DFT results

With vdW-DF-C09, we obtain for Ba3AsPO2Se6 (space group P3m1) a volume of 27.6 Å³/atom.